First-principles data

Calculations on MnFeSnSe3 (R3m) with r2SCAN+rVV10 yield a volume of 25 Å3/atom.